r2SCAN+rVV10 predicts that Rb2KCd2Cl7 (I4/mmm) has an electron mass m* in the basal (ab) plane of 0.35 mₑ and an electron effective mass along c of 1.6 mₑ.

r2SCAN gives KLiPbF6 (P-31c) an electron mass m* in the basal (ab) plane of 1.1 mₑ and an electron effective mass along c of 1.7 mₑ.

r2SCAN+U+rVV10 gives CsMnInCl6 (P312) an electron mass m* in the basal (ab) plane of 0.97 mₑ and an electron effective mass along c of 1.3 mₑ.

r2SCAN+U gives WCrTlO6 (P312) an electron mass m* in the basal (ab) plane of 0.82 mₑ and an electron effective mass along c of 0.99 mₑ.

r2SCAN predicts that AgNb3O8 (P21/c) has a m_e* (4° from [001]) of 3.8 mₑ, an effective mass of conduction electrons along a direction inclined 4° to the reciprocal lattice vector a* of 5.3 mₑ and an electron effective mass m_e* along the b direction of 5.5 mₑ.

r2SCAN+rVV10 predicts that Ba4Te3F2 (C2/m) has an electron effective mass m_e* along the b direction of 0.28 mₑ, an electron effective mass at 13° from the a axis of 0.53 mₑ and an electron effective mass in a direction tilted 13 degrees from the perpendicular to the ab plane of 1.5 mₑ.

r2SCAN+U gives hexagonal NiSrO3 an electron mass m* in the basal (ab) plane of 2.0 mₑ and an electron effective mass along c of 1.3 mₑ.

r2SCAN predicts that Mg3(AsO4)2 (P21/c) has an electron effective mass at 12° from the a axis of 0.44 mₑ, an electron effective mass in a direction tilted 12 degrees from the perpendicular to the ab plane of 0.47 mₑ and an electron effective mass m_e* along the b direction of 0.50 mₑ.